Calculated properties

formula	symmetry	functional	net magnetization [μB/atom]
Br3CsHg	No. 25	r2SCAN+rVV10	0.00
LiO3Sb	No. 161	HSE06	0.00
LiCu2Ga	Fm-3m	r²SCAN	0.00
Cu4LiPd	No. 65	r²SCAN	0.00
Ge2SeTe	No. 8	r2SCAN+rVV10	0.00
Ba3ZrO5	Amm2	r²SCAN	0.00
Rh3PtPbSb3	P3m1	r²SCAN	0.00
BrF2Sc	No. 123	r²SCAN	0.00
alpha-CTa2	-	r²SCAN	0.00
F6GaLiRb2	No. 166	r²SCAN	0.00
NaNbSe2	No. 194	r2SCAN+rVV10	0.00
ClLi3Se	No. 160	r2SCAN+rVV10	0.00